Calculated properties

an optimally tuned hybrid (PBE-based, with a spin-orbit correction) gives BaAg2GeS4 in I-42m an offset of the lowest direct gap above the band gap, calculated with the optimally tuned hybrid of 0.50 eV.

r2SCAN gives ZrTiAl6 in #123 a K0 of 112 GPa.